{"compound": "LaThPt4Si4", "space_group": "C2/m", "system": "As substituting for Si (site 2 of 2), 1 in 12", "method": "DFT (PBEsol)", "substitution energy [eV]": 0.1}
{"compound": "Ir2PbGe", "space_group": "Pmc21", "method": "PET-OMAD-S (machine-learned potential)", "Hill-averaged shear modulus GH [GPa]": 47.66, "polycrystalline Young's modulus (Hill) [GPa]": 129.0, "highest phonon frequency at q = 0 for the cell used in the calculation [1/cm]": 281.4, "polycrystalline Poisson's ratio ν (Hill average)": 0.353, "longitudinal sound velocity vl (polycrystalline) [km s⁻¹]": 3.709, "S-wave velocity of the polycrystalline material [km s⁻¹]": 1.768}
{"compound": "barium scandium lead oxide (Ba₃ScPb₂O₉)", "space_group": "P3̄m1", "system": "neutral V_Pb center, 30-site supercell", "method": "DFT-LDA", "remark": "doubtful: the cell, or its vacuum, may be too small for this result", "DOS near EF (about ±0.4 eV) [states/eV per atom]": 0.613}
{"compound": "Pt-Ag compound Pt₄Ag₅", "space_group": "I4/mmm", "system": "Zn_Pt center, 1 out of 12", "method": "DFT (PBEsol)", "remark": "doubtful", "substitution energy [eV]": -1.1}
{"compound": "magnesium zinc oxide (MgZn₂O₃)", "space_group": "Pm", "system": "neutral V_Mg center (site 2 of 2), supercell size: 24 atoms, reference: pure elements", "method": "MACE-MPA-0+D3(BJ) (machine-learned potential)", "ΔEf [eV]": 7.7}
{"compound": "Zr2VSe6", "space_group": "R-3", "system": "sheet, 1 layer", "method": "HISS", "remark": "doubtful", "theoretical E_gap [eV]": 0.7}
{"compound": "Pt-Au compound Pt₂Au₁₃", "space_group": "P1̄", "method": "r2SCAN+SOC", "DOS near EF (about ±0.4 eV) [states/eV per atom]": 0.317}
{"compound": "SnSi₅Ge₆", "space_group": "P2", "system": "P_Ge center (next to 3 Si and 1 Sn), 1 out of 12", "method": "PET-OMat-S (machine-learned potential)", "substitution energy [eV]": 0.1}
{"compound": "15R-zinc sulphide", "system": "Nb_Zn center (site 4 of 5), dopant: Nb, 20%", "method": "PBEsol+SOC", "net spin magnetisation per cell [μ_B]": 0.963, "largest local spin magnetic moment μ_spin [μ_B]": 0.557, "largest absolute orbital contribution to an atom's magnetic moment [μ_B]": 0.007}
{"compound": "ordered Hf₀.₇₅Ti₀.₂₅Se₂", "space_group": "P3̄m1", "system": "P_Se center (site 3 of 4), 1 out of 24", "method": "r2SCAN+D3(BJ)", "substitution energy [eV]": 1.8}
{"compound": "mercury indium lead chloride (HgIn₂PbCl₄)", "space_group": "C2/m", "system": "Sn_In center, 1 out of 6", "method": "r2SCAN+SOC", "substitution energy [eV]": 1.2}
{"compound": "Ti-Ta-W compound TiTa₆W₅", "space_group": "Immm", "system": "(001) surface, 6.8 Å slab", "method": "DFT (PBEsol)", "WF [eV]": 4.9}
{"compound": "W-Ag compound W₆Ag", "system": "slab model of the (110) surface, parent-cubic {521} orientation, thickness of about 8 Å, with replacement of the outermost tungsten by tantalum", "method": "vdW-DF2", "WF [eV]": 4.1}
{"compound": "Ag2Cu3NiSn2", "space_group": "Pmm2", "system": "neutral Ni-on-Ag antisite, 32-atom cell, from the pure elements", "method": "BLYP", "remark": "doubtful: it includes the strain energy of another functional's geometry", "ΔEf [eV]": -0.9}
{"compound": "BaMgPdZn", "space_group": "R3m", "method": "r2SCAN meta-GGA", "unit-cell parameter a [Å]": 4.640, "c lattice constant [Å]": 17.05}
{"compound": "Ca₂FeSbO₆", "space_group": "P2₁/c", "method": "DD-PBE0", "remark": "not the ground state", "theoretical largest Eg near the Fermi energy [eV]": 2.985, "theoretical HOMO-LUMO gap [eV]": 2.985, "largest local spin magnetic moment μ_spin [μ_B]": 4.125}
{"compound": "Mg2CoBr6", "space_group": "P-31m", "system": "sheet, 1 layer", "method": "r2SCAN+rVV10", "CBM effective mass [m₀]": 3.17}
{"compound": "Ni₈B₃C", "space_group": "P422", "method": "DFT (PBEsol)", "bulk modulus K [GPa]": 281}
{"compound": "Pd-Au-Ag-In compound Pd₂AuAg₂In₂", "space_group": "C2/m", "system": "(100) surface, 9.1 Å slab", "method": "WC", "theoretical E_gap [eV]": 0.0}
{"compound": "titanium ruthenium nickel antimonide (Ti₂RuNiSb₂)", "space_group": "I4̄2d", "system": "(110) surface, 6.3 Å slab", "method": "r2SCAN meta-GGA", "surface energy σ [J m⁻²]": 1.7}
{"compound": "Ga₆Te₄SeS", "system": "neutral V_Te center (site 4 of 4) in a sheet, 60-site supercell", "method": "HISS", "theoretical largest Eg near the Fermi energy [eV]": 1.802, "theoretical HOMO-LUMO gap [eV]": 1.802}
{"compound": "Ca-Mg-Cu compound CaMg₂Cu₄", "space_group": "I4/mmm", "system": "(100) surface, 13.1 Å slab", "method": "DFT-LDA", "theoretical E_gap [eV]": 0.0}
{"compound": "iron cobalt germanide (Fe₂Co₃Ge)", "space_group": "P3̄m1", "system": "(101̄0) surface, 6.9 Å slab", "method": "DFT (PBEsol)", "magnetic moment per atom [μB per atom]": 1.6}
{"compound": "Ge₅C₃", "space_group": "I4̄2m", "method": "DFT (PBEsol)", "bulk modulus K [GPa]": 141}